molybdenum thermal ALD on the Mo(321) surface by alternating MoCl5 and CH3OH pulses, doses: 10 Pa for 2 s then 100 Pa for 10 s, with 5 s purges | a mean-field microkinetic model on optB88-vdW//rev-vdW-DF2 (worse than guessing on published processes) (remark: this model missed its lab check; every site acts as a step edge in the model; no growth of Mo, with solid C favoured; that may be false, as this functional puts deposition too far uphill; not yet steady) | net growth per cycle of molybdenum at a deposition temperature of 400 °C: -0.11 atoms/nm²